compound; case; theory; remark; ΔE for host + HF(g) → host with F replacing one Al + ½ H2(g) + Al(s) [eV]; segregation energy relative to the equivalent site 4.7 Å below the surface (negative if this site is favored) [eV]
single fluorine atom substituted into the aluminum lattice 2.4 Å beneath the (111) face; off-site relaxation of F; RPBE on rescaled rev-vdW-DF2 geometries; "the same calculation in rev-vdW-DF2 missed its lab check on pure metals; metastable, as the impurity lies lower away from the site"; 0.42; -0.15